Calculated properties

With DFT (r2SCAN), we obtain for LaCmV2O8 (I-4m2) a total magnetic moment of 7 μB per formula unit and a saturation magnetisation μ_0M_s of 0.46 T. With r²SCAN+rVV10, we obtain for Cs₂NpO₂S₂ (C2/m) a Bader partial charge averaged over Cs sites of 0.84 e, a Bader partial charge averaged over Np sites of 2.48 e, a Bader partial charge averaged over O sites of -0.99 e and a Bader partial charge averaged over S sites of -1.09 e.